Calculated properties

PBEsol run on Cu15Te8 (P3m1, trigonal) finished: magnetization M = 0.00 μB per atom
r2SCAN run on FeSb2Sc6 (P-62m, hexagonal) finished: average formation energy E_f for a vacancy set = 1.62 eV
r2SCAN run on Al4Ca (103) surface (I4/mmm, tetragonal) finished: work function φ = 4.20 eV
r2SCAN+D4 run on Ti3Te2 (I4/mmm) finished: sliding barrier ΔE_slide = 4.55 meV Å⁻², sliding barrier ΔE_slide (larger value if there are two inequivalent gaps) = 4.55 meV Å⁻²